Crystal  Symmetry  Method  Result
monoclinic Al5NiTi  No. 8  r2SCAN+rVV10  atomic volume 15.0 Å^3/atom
triclinic ordered CdAs0.75P1.25  No. 1  PBEsol  CBM effective mass 0.53 mₑ